{"formula": "trigonal ordered Sc0.25Al0.75N", "sg": "P3m1", "case": "-3% biaxial strain in the (0001) plane", "xc": "GGA-PBEsol", "strain-induced change in total energy [meV atom⁻¹]": 23.96, "mean in-plane stress (negative in compression) [GPa]": -11.81}